First-principles data

We ran Boltzmann equation in r²SCAN+U on Cs2Li3VO4 in No. 72 (temperature: 300) and found that its average frequency-normalised phonon broadening at 300 K at the r2SCAN+U level is 4.7 % and its proportion of κ_lat due to intermode phonon tunnelling at 300 K (Boltzmann transport, r²SCAN+U) is 19.45 %. When Sc4PdAu5 in No. 123 is calculated with r²SCAN, from the optical spectrum, the Drude plasma energy ħω_p is 4.39 eV. When the (210) Na3BiSe3 surface in No. 198 is calculated with r²SCAN+rVV10, the surface energy per unit area is 0.47 J/m2. We ran HSE on TlCuCd2Sb2Se2S4 in No. 82 and found that its lattice thermal conductivity along the a axis at 300 K from the Boltzmann transport equation with HSE06 is 0.26 W m⁻¹ K⁻¹, its κ_ph,b (300 K, HSE06 BTE) is 0.26 W m⁻¹ K⁻¹, its lattice thermal conductivity along the c axis at 300 K (BTE, HSE06) is 0.31 W m⁻¹ K⁻¹, its HSE06 BTE mean free path Λ_50 at 50% thermal conductivity accumulation at 300 K is 1.8 nm, its orientation-averaged phonon thermal conductivity at 300 K excluding phonon-isotope scattering (BTE with the HSE06 hybrid functional) is 0.27 W m⁻¹ K⁻¹ and its relative weight of the four-phonon channel in the scattering of phonons that carry heat, from HSE06-based Boltzmann transport at 300 K is 21.9 %. We ran r²SCAN on YThB5 in No. 15 and found that its shear modulus is 104 GPa and its elastic modulus (E) is 248 GPa. We ran r²SCAN on Mg2Mo3O8 in No. 160 and found that its formation enthalpy is -2.34 eV atom⁻¹. When ScMoC2 in No. 194 is calculated with r²SCAN, the formation enthalpy is -0.45 eV atom⁻¹. We ran r²SCAN on Tl2SbTe in No. 225 and found that its mean atomic volume is 30.3 Å³/atom. When TiAgAu3 in Cm is calculated with DFT-LDA, the total magnetic moment per atom is 0.00 μ_B/atom. When CaMgFe3Si3N8 in P-4 is calculated with r²SCAN, the shear modulus is 75 GPa and the elastic modulus (E) is 198 GPa. When Be5C2N6 in C222 is calculated with HSE, the calculated minimum direct band gap is 4.32 eV, the crystallographic density D_x is 3.20 g cm⁻³ and the decomposition energy (negative if stable) is 452 meV/atom. When Mg2BeS3 in No. 44 is calculated with r²SCAN, the shear modulus is 29 GPa and the elastic modulus (E) is 77 GPa. When In4C6Te5 in No. 143 is calculated with HSE, the calculated minimum direct band gap is 0.05 eV. When the (210) surface of CoRhP in F-43m (no spin) is calculated with r²SCAN, the surface energy per unit area is 2.08 J/m2. When AgIr3O8 in No. 12 is calculated with isotropic Eliashberg theory in r²SCAN, the T_c (iso. Eliashberg, r2SCAN) is 0.0 K. When the (130) Cd2GaAsS2 surface in No. 36 is calculated with r²SCAN+rVV10, the surface energy per unit area is 0.58 J/m2.